Computed values

free-standing (001) slab of polar orthorhombic (Pca21) Hf0.5Zr0.5O2 with 6 cation layers, polar axis ∥ c, Hf–Zr alternating planes, 1×2 cell, 2(OH⁻ on +P face + H⁺ on −P face), 1 Ba on Hf and 1 V_O per 53 Å² cell, dopants at the +P surface, in its outermost cation layer by r²SCAN+rVV10 (remark: not checked against measurements; includes a lasting rearrangement of the host) -> average ECN of Ba 7.3, average Ba bond length 2.781 angstrom, average Bader charge on the barium atoms 1.64 e, distance from the O vacancy to the nearest Ba atom 1.49 angstrom, mean per-bond change in bond vector at large distances from the dopants 0.01 angstrom